Calculated properties

With rMS-RPBEl, we obtain for Sn₂Ag₂AuSb (R-3m, rhombohedral) a V/N of 23.5 Å³/atom.